Q: What does SevenNet-l3i5 (machine-learned potential) give for Al₄CN₂S (No. 121)?
A: The formation energy from the elements is -0.90 eV per atom.

Q: What does rSCAN give for cubic magnesium germanide (remark: doubtful: it includes the strain energy of another functional's geometry)?
A: The formation energy from the elements is -0.35 eV per atom.
Experiment gives Mg2Ge (Fm-3m) a formation enthalpy of -115 kJ/mol (298 K, derived from thermodynamic data).

Task: estimate the r2SCAN result for CrSi2 (Fddd).
Answer: formation energy from the elements -0.19 eV per atom
As measured, CrSi2 (P6222) has a formation enthalpy of -83.7 kJ/mol (298 K, Knudsen effusion mass spectrometry).

Task: estimate the SevenNet-l3i5 (machine-learned potential) result for Cu₂AlBO₄ (No. 82).
Answer: formation energy from the elements -1.67 eV per atom

Q: What does RPA@PBEsol give for TiAl₃ (titanium trialuminide) (No. 225) (remark: doubtful: it includes the strain energy of another functional's geometry)?
A: The formation energy from the elements is 0.05 eV per atom.
When TiAl3 (I4/mmm) is measured, the formation enthalpy is -34 kcal/mol.

Q: What does OFR2 give for ScNi₄Co intermetallic (No. 216)?
A: The formation energy from the elements is -0.22 eV per atom.

Q: What does PBEsol give for Mg₂LaTaO₆ (magnesium lanthanum tantalum oxide) (No. 146)?
A: The formation energy from the elements is -3.06 eV per atom.

Task: estimate the HSE06 result for Ag₂InSbSe₄ (No. 66) (remark: doubtful: it includes the strain energy of another functional's geometry).
Answer: formation energy from the elements -0.30 eV per atom

Task: estimate the rMS-RPBEl result for U2Zr (P6/mmm).
Answer: formation energy from the elements 0.15 eV per atom

Task: estimate the HSE06 result for ScTaN₂O (No. 69).
Answer: formation energy from the elements -1.80 eV per atom

Q: What does r2SCAN give for Lu₂NiZnO₆ (lutetium nickel zinc oxide) (No. 12) (remark: doubtful: it includes the strain energy of another functional's geometry)?
A: The formation energy from the elements is -2.50 eV per atom.

Task: estimate the PBEsol result for BaSr3Y2O6 (C2).
Answer: formation energy from the elements -2.84 eV per atom

Q: What does PBEsol give for CsH2PO4 (Fdd2)?
A: The formation energy from the elements is -1.96 eV per atom.
In experiments on CsH2PO4 (P21/m), the formation enthalpy is -374 kcal/mol (298 K).

Q: What does MS-B86bl give for Lu₄ScGa₅ intermetallic (No. 123) (remark: doubtful: it includes the strain energy of another functional's geometry)?
A: The formation energy from the elements is -0.58 eV per atom.

Task: estimate the LDA result for ordered Mg₃In₀.₅Al₀.₅ (No. 123) (remark: doubtful: it includes the strain energy of another functional's geometry).
Answer: formation energy from the elements -0.05 eV per atom

Q: What does MACE-MPA-0 (machine-learned potential) give for Si2CSn (Ama2)?
A: The formation energy from the elements is 0.31 eV per atom.

Q: What does vdW-DF2 give for ordered Mg₀.₈Zn₀.₂Se (No. 160)?
A: The formation energy from the elements is -1.34 eV per atom.

Task: estimate the PET-OMat-S (machine-learned potential) result for La₄PTe₃ (No. 65).
Answer: formation energy from the elements -1.63 eV per atom

Q: What does RPA@r2SCAN give for AuAg intermetallic (No. 166)?
A: The formation energy from the elements is -0.04 eV per atom.
In the lab, Ag0.5Au0.5 (alloy, Fm-3m) shows a formation enthalpy of -0.95 kcal/mol (solid solution).

Q: What does LDA give for Ge₆Si₅C₅ (No. 8) (remark: doubtful: it includes the strain energy of another functional's geometry)?
A: The formation energy from the elements is 0.48 eV per atom.

Task: estimate the PBEsol result for BaSrCo2O6 (P-6m2).
Answer: formation energy from the elements -1.87 eV per atom

Task: estimate the PBEsol result for RhNiPt₂Al₄ intermetallic (No. 44).
Answer: formation energy from the elements -0.89 eV per atom

Q: What does SevenNet-0 (machine-learned potential) give for Fe9Co2Ni (P4/mmm)?
A: The formation energy from the elements is -0.10 eV per atom.

Task: estimate the PBEsol result for In₆N₂P₃As (No. 8).
Answer: formation energy from the elements -0.04 eV per atom